Calculated properties

Ni4Sc5Mg (P4/mmm) by BEEF-vdW => density of states within about 0.2 eV of the Fermi level 0.758 states/eV per atom
CdPb4S5(100) (I4/m), 9.2 Å film by DFT-HSE06 => surface energy 0.29 J/m²